Calculated properties

1. Pd (space group Fm-3m), slip by 1/6[11-2] on (111), under 3% compressive strain along the plane's normal, counting the work against that constant stress: r2SCAN slip vector length 1.596 Å
2. InP (space group F-43m, No. 216), shear displacement of 1/2[110] across the (001) slip plane, between atomic planes 1.48 Å apart: r2SCAN slip vector length 4.177 Å
3. Pt (space group Fm-3m, No. 225), shear displacement of 1/6[11-2] across the (111) slip plane, beside an intrinsic fault, as in twinning: r2SCAN slip vector length 1.609 Å
4. Mg (space group P63/mmc, No. 194), shear displacement of 1/3[1-100] across the (0001) slip plane: r2SCAN slip vector length 1.836 Å
5. CaF2 (space group Fm-3m, No. 225), shear displacement of 1/2[1-10] across the (111) slip plane, between atomic planes 0.79 Å apart, between its closer planes: r2SCAN slip vector length 3.846 Å
6. NiAl (space group Pm-3m, No. 221), shear displacement of 1/2[1-11] across the (110) slip plane, under 2% compressive biaxial strain in the plane: r2SCAN slip vector length 2.431 Å
7. RhAl (space group Pm-3m, No. 221), [001](110) slip: r2SCAN slip vector length 2.979 Å
8. InN (space group P63mc), slip by 1/3[2-1-10] on (0001), in the shuffle set: r2SCAN slip vector length 3.548 Å